Formula & Case & Method & Remark & Binding energy Eb of the zirconium 3d5/2 level with respect to the vacuum level of the surface without adsorbates (calibrated to one measured line) [eV] \\
\hline
hydroxylated monoclinic ZrO₂(-111) surface (4.5 bridging OH/nm²) & surface Zr atom (bonded to 6 O, and to N of the adsorbate; 1.7 Å below the adsorbate-free surface's top heavy atom) beside the adsorbed product of the step OH* + aniline → NHPh* + H2O, coverage 0.75 per nm² & HSE06 ΔSCF on r²SCAN+rVV10 geometries & its lab check passed, but had no case like this; its calibration, in a metal, may not carry over; the product may have lower forms; less sure for a transition metal in a compound & 185.77 \\
α-cristobalite SiO₂(101) with 4.9 Q³ silanols/nm² & Zr atom (in C7H12NOZr; bonded to O, N and 5 C, and to O of the surface) of the adsorbed product of the step O-Zr(C5H5)(NMe2)2* + H2O → O-Zr(C5H5)(NMe2)(OH)* + HNMe2 (earlier: ZrCp(NMe2)3 binds at O-H and loses NMe2 as HNMe2), coverage 0.61 per nm² & HSE06 ΔSCF on r²SCAN+rVV10 geometries & its lab check passed, but had no case like this; its calibration, in a metal, may not carry over; the product may have lower forms; less sure for a transition metal in a compound & 186.81 \\